| crystal | symmetry | case | theory | result |
|---|---|---|---|---|
| ε-Fe2N-type tungsten semicarbide | - | neutral W vacancy, 27 atoms/cell | DFT (PBE) | density of states within about 0.4 eV of the Fermi level 0.487 states/eV per atom |
| BaLaBi | Imm2, orthorhombic | (010) face, 10.4 Å thick film | DFT (PBE) | surface energy 0.41 J/m² |
| aluminium arsenide | - | neutral Al antisite on the As site, 32 atoms/cell | DFT (PBE) | mean outward shift of the defect site's first shell of neighbours 0.096 Å; largest shift of a host atom 0.096 Å |
| wurtzite GaN | P63mc | neutral O interstitial, 36-atom cell, Ga-rich | SevenNet-l3i5+D3(BJ) (machine-learned potential) | formation energy 1.70 eV |